DFT results

- monoclinic InGaO3 in C2/m, (100) surface, 19.4 Å film: PBE ionization energy 6.65 eV
- SiGe in Pmma, (100) surface, 9.9 Å film, hydrogen-capped: r²SCAN ionization energy 4.70 eV
- iron diantimonide(001) in Pnnm, 4.7 Å thick film: PBEsol (remark: doubtful) work function 4.39 eV
- chalcopyrite copper gallium sulfide(110), 7.5 Å thick film: PBEsol electron affinity 4.01 eV